Calculated properties

Mg₃ZrAu₄ (Im3̄m, No. 229); DFT (PBEsol); formation enthalpy: -0.53 eV per atom
CdZn3Se4 (R3m), at 3 GPa; r2SCAN meta-GGA; lowest q = 0 optical phonon frequency ν_opt (minus sign if imaginary): 29.52 cm⁻¹
WSi (P4/nmm, No. 129), uniaxial strain ε = +1% along [100]; OFR2; electronic DOS in a window of about ±0.2 eV centered on the Fermi energy: 0.255 states/eV per atom; mean Fermi speed: 4.637 10⁵ m/s; strain energy: 1.155 meV per atom; σ_uniaxial (tensile > 0): 2.700 GPa
ordered In₀.₂₅Ga₀.₅Al₀.₂₅Sb₀.₅As₀.₅ (Cm, No. 8); PBE0+SOC; volume per atom: 27.2 Å^3/atom
TlHGeF₆ (P1, No. 1); r2SCAN meta-GGA; conduction-band effective mass: 0.82 mₑ
VAu (P4/nmm, No. 129); DFT (PBEsol); calculated E_g: 0.00 eV
Y₂Co₂CSi₂ (C2/m, No. 12), P = 1.5 GPa; PET-OMat-S (machine-learned potential); volume per atom: 15.1 Å^3/atom
CoGa₂ (P4/mmm, No. 123); r2SCAN meta-GGA; resistivity ρ at 300 K: 9.4 μΩ cm
SrSiN₂ (I4̄2d, No. 122); DFT (PBEsol); hole eff. mass (directional harmonic avg.): 1.283 mₑ; G_VRH: 72.16 GPa; Young's modulus (Voigt–Reuss–Hill average): 184.6 GPa; elastic stiffness c11: 307.7 GPa; elastic stiffness c12: 73.12 GPa
TiIrRhPt (Pmmm, No. 47); PET-MAD-S 1.6 (machine-learned potential); highest Γ-point phonon frequency of the simulation cell: 243.9 cm⁻¹; TiIrPt₂–TiIrRh₂ mixing energy (P4/mmm endmembers as reference): -36.15 meV per atom
W₄Pt (R3̄m, No. 166); DFT (PBEsol); volume per atom: 15.7 Å^3/atom
Y₄AsP₂Se (P2/m, No. 10); DFT (PBEsol); B_0: 89 GPa